When AlAs0.0625P0.6875Sb0.25/Ge on GaAs(110) is calculated with HSE06+SOC (remark: this method failed a lab check: barrier for electrons), the barrier height for electrons going from AlAs0.0625P0.6875Sb0.25 to Ge is 0.223 eV. We ran DFT-HSE06 on Ni-for-Ti substitution at the TiSi2(311)/Si(111) interface, TiSi2 in the C54 phase (sheet concentration of 1.3×10¹⁴ atoms/cm²) (remark: another sort of site lies lower; an idealized interface; the same calculation in r2SCAN failed its lab check) and found that its change in electron barrier height upon doping is 0.03 eV. When Mo0.5W0.5Te2/MoS2 bilayer is calculated with r2SCAN+rVV10, the interface binding energy is 17.61 meV Å⁻², the interlayer distance d is 3.631 Å and the potential step due to the interface dipole is -0.111 eV. We ran DFT-r2SCAN on Al2O3 covered by crystalline HfAlN2, with 4.5 interfacial O atoms per nm² (remark: a learned potential made the glass) and found that its work function Φ of the detached electrode is 4.983 eV. When HfNBr on MoSi2N4 is calculated with r2SCAN+rVV10 with HSE06 band edges, the barrier height for electrons going from MoSi2N4 to HfNBr is -0.449 eV. When a film of GaSb(100) on ZnTe(100), lattice match 2 is calculated with r2SCAN+rVV10, the barrier height for holes going from GaSb to ZnTe is 0.44 eV. Experimentally, the interface of GaSb with ZnTe has a valence band offset of 0.34 eV (GaSb's edge is the higher, (110) face, crystalline ZnTe on GaSb(110), photoemission). When Zr5Si3/Si(001), with P segregated at the interface is calculated with DFT-r2SCAN, the γ_int is 0.70 J m-2. When Ir2P(100) grown on HoTe(100) is calculated with r2SCAN+rVV10, the work of separation W_sep is 3.04 J m-2, the d_min (film–substrate) is 2.63 Å and the contact potential difference is 1.82 eV. When Ti3Rh5 on InAlAs2(001) is calculated with r2SCAN with HSE06 band edges (remark: this method failed its lab check), the electron Schottky barrier is 0.60 eV and the hole Schottky barrier is 0.76 eV. We ran r2SCAN+rVV10 on Cu3Sn(100) grown on Ba2MgWO6(111) (remark: this method failed a lab check: work of separation) and found that its work of separation W_sep is 0.83 J m-2. When monolayer BiOI on 1T-TaS2 is calculated with r2SCAN+rVV10, the work per unit area to rigidly separate the interface is 0.251 J m-2, the monolayer–substrate separation is 3.411 Å and the contact work function is 5.195 eV. We ran r2SCAN+rVV10 on VN(100) grown on SrSe(100) (remark: this method failed a lab check: work of separation) and found that its work of separation W_sep is 0.57 J m-2. We ran r2SCAN+rVV10 with HSE06 band edges on monolayer GeS on MoSi2(110) (remark: the sheet didn't stay whole; this method failed a lab check: a barrier's change between two contacts, against spectra) and found that its electron Schottky barrier is 0.949 eV and its hole Schottky barrier is 1.45 eV. When As in place of Si at the interface of ZrSi2(010) on Si(001) (1.69×10¹⁴ per cm²) is calculated with DFT-HSE06 (remark: an idealized interface; the same calculation in r2SCAN failed its lab check), the electron SBH is 0.32 eV and the SBH for holes is 0.83 eV. When TiIr3(100) on a MoO3(100) substrate is calculated with r2SCAN+rVV10 with HSE06 band edges (remark: this method failed a lab check: a barrier's change between two metals on one substrate), the electron Schottky barrier is 0.27 eV and the hole Schottky barrier is 2.93 eV. We ran r2SCAN+rVV10 on Pt2Te3(0001) grown on MoSi2(110) and found that its work of separation W_sep is 1.12 J m-2, its d_min (film–substrate) is 2.67 Å and its contact potential difference is 0.45 eV.